{"compound": "Mn4Pd3Ni", "space_group": "P4/mmm", "method": "hybrid DFT (HSE06)", "density of states within about 0.2 eV of the Fermi energy [states/eV per atom]": 0.225, "spin polarisation near the Fermi level [%]": -5.15, "largest on-site spin moment [μ_B]": 4.447}
{"compound": "Cd2Rh3Sb", "space_group": "P-3m1, No. 164", "system": "on the lattice of Rh3Zn2Sb", "method": "DFT (LDA)", "density of states within about 0.2 eV of the Fermi energy [states/eV per atom]": 0.593}
{"compound": "InAg2Au", "space_group": "I-4m2, No. 119", "method": "BEEF-vdW", "density of states within about 0.2 eV of the Fermi energy [states/eV per atom]": 0.317, "avg. Fermi velocity v_F [10⁵ m/s]": 11.97, "isotropically averaged Drude plasma energy [eV]": 8.101, "ab-plane unscreened plasma frequency [eV]": 7.941, "Drude plasma energy ħω_p along the c axis [eV]": 8.410, "bulk resistivity × MFP, directional mean [10⁻¹⁶ Ω m²]": 9.382}
{"compound": "Ti2SiC", "space_group": "P4/mmm, No. 123", "system": "+1% uniaxial strain along [100]", "method": "DFT (PBEsol)", "density of states within about 0.2 eV of the Fermi energy [states/eV per atom]": 0.217, "avg. Fermi velocity v_F [10⁵ m/s]": 3.253, "E_strain [meV atom⁻¹]": 0.823, "σ (uniaxial, tension positive) [GPa]": 2.056}
{"compound": "ZnPdSr2", "space_group": "R3m, No. 160", "method": "hybrid DFT (HSE06)", "density of states within about 0.2 eV of the Fermi energy [states/eV per atom]": 0.510, "avg. Fermi velocity v_F [10⁵ m/s]": 6.119}
{"compound": "IrTiGe", "space_group": "P-6m2, No. 187", "method": "DFT (PBEsol)", "density of states within about 0.2 eV of the Fermi energy [states/eV per atom]": 0.651, "avg. Fermi velocity v_F [10⁵ m/s]": 4.318}
{"compound": "Al5PtCo", "space_group": "Cm, No. 8", "system": "on the lattice of CoNiAl5", "method": "HISS+SOC", "density of states within about 0.2 eV of the Fermi energy [states/eV per atom]": 0.230}
{"compound": "SnGaSr2", "space_group": "Amm2, No. 38", "method": "r2SCAN+D3(BJ)", "density of states within about 0.2 eV of the Fermi energy [states/eV per atom]": 0.348, "avg. Fermi velocity v_F [10⁵ m/s]": 3.917}
{"compound": "WAs", "space_group": "P4/nmm, No. 129", "method": "DFT (LDA)", "density of states within about 0.2 eV of the Fermi energy [states/eV per atom]": 0.442, "avg. Fermi velocity v_F [10⁵ m/s]": 6.172}
{"compound": "GeSiC", "space_group": "P3m1", "method": "DFT (PBEsol)", "density of states within about 0.2 eV of the Fermi energy [states/eV per atom]": 0.208}
{"compound": "Al3Mo4Ti", "space_group": "I4/mmm, No. 139", "system": "on the lattice of TiCu4Al3", "method": "DFT (r2SCAN)", "density of states within about 0.2 eV of the Fermi energy [states/eV per atom]": 1.008}
{"compound": "MgScCu", "space_group": "Cmcm", "method": "HISS", "density of states within about 0.2 eV of the Fermi energy [states/eV per atom]": 0.452}
{"compound": "Cd3Nb", "space_group": "Pm-3m, No. 221", "system": "on the lattice of NbIr3", "method": "mBEEF", "density of states within about 0.2 eV of the Fermi energy [states/eV per atom]": 0.277, "avg. Fermi velocity v_F [10⁵ m/s]": 6.396}
{"compound": "WTa2B4", "space_group": "Immm, No. 71", "method": "DFT (r2SCAN)", "density of states within about 0.2 eV of the Fermi energy [states/eV per atom]": 0.292}
{"compound": "Zr2ScSi", "space_group": "I-4m2, No. 119", "method": "DFT (LDA)", "density of states within about 0.2 eV of the Fermi energy [states/eV per atom]": 0.917, "avg. Fermi velocity v_F [10⁵ m/s]": 2.998}
{"compound": "Sn2GeSi2", "space_group": "R-3m, No. 166", "system": "-1.6% biaxial strain in the (0001) plane", "method": "DFT (PBEsol)", "density of states within about 0.2 eV of the Fermi energy [states/eV per atom]": 0.165, "E_strain [meV atom⁻¹]": 5.134, "average in-plane stress (tensile positive) [GPa]": -2.088}
{"compound": "Al2Ni", "space_group": "Fm-3m, No. 225", "method": "DFT (r2SCAN)", "density of states within about 0.2 eV of the Fermi energy [states/eV per atom]": 0.419, "avg. Fermi velocity v_F [10⁵ m/s]": 9.189}
{"compound": "Sc4PdAg", "space_group": "Cmmm", "method": "WC", "density of states within about 0.2 eV of the Fermi energy [states/eV per atom]": 1.680}
{"compound": "Cu2Ni", "space_group": "P-3m1, No. 164", "method": "DFT (r2SCAN)", "density of states within about 0.2 eV of the Fermi energy [states/eV per atom]": 0.566, "avg. Fermi velocity v_F [10⁵ m/s]": 5.005}
{"compound": "NiSbAs", "space_group": "Pmn21", "method": "HSE12", "density of states within about 0.2 eV of the Fermi energy [states/eV per atom]": 0.294}
{"compound": "Zr2Se", "space_group": "P4/nmm", "method": "WC", "density of states within about 0.2 eV of the Fermi energy [states/eV per atom]": 0.689}
{"compound": "Cd2AuZr", "space_group": "P4/mmm, No. 123", "method": "OFR2", "density of states within about 0.2 eV of the Fermi energy [states/eV per atom]": 0.800, "avg. Fermi velocity v_F [10⁵ m/s]": 4.449}
{"compound": "Al5Ni4Ti", "space_group": "P4/mmm, No. 123", "method": "DFT (LDA)", "density of states within about 0.2 eV of the Fermi energy [states/eV per atom]": 0.487}
{"compound": "AlZn2LaGe", "space_group": "Imm2, No. 44", "method": "DFT (PBEsol)", "density of states within about 0.2 eV of the Fermi energy [states/eV per atom]": 0.366, "G_Hill [GPa]": 44.98, "Young's modulus (Voigt–Reuss–Hill average) [GPa]": 114.3, "isotropically averaged Drude plasma energy [eV]": 3.065, "bulk resistivity × MFP, directional mean [10⁻¹⁶ Ω m²]": 27.03, "isotropic Poisson ratio (VRH)": 0.270}